Computed values

* Ba3ZnTaNbO9 (P3m1, trigonal): MACE-MPA-0 (machine-learned potential) energy of formation -2.89 eV per atom
* Zr2NiS4 (Cm): BEEF-vdW (remark: doubtful: the gap is so narrow that the bands may be crossed or inverted) calculated band gap 0.09 eV
* Lu2OS2 (P21/c, monoclinic): DFT-PBEsol hole mass (harmonic mean over directions) 0.669 m_e
* Sr2Cu2Al (R-3m, rhombohedral): DFT (r2SCAN) calculated band gap 0.00 eV
* La2CdO4 (Cmce, orthorhombic), cell parameters taken from La2CuO4: hybrid DFT (HSE06) median energy of the optical transitions 9.709 eV
* Sb2B3N3P2 (R3m): MS0 calculated band gap 0.00 eV
* C4H10F4GeS2 (P21/c, monoclinic): r2SCAN+rVV10+SOC (remark: doubtful) mean electron mass 3.28 electron masses
* GaAlS2 (I4/mcm, tetragonal): DFT (LDA) volume 19.1 Å³ per atom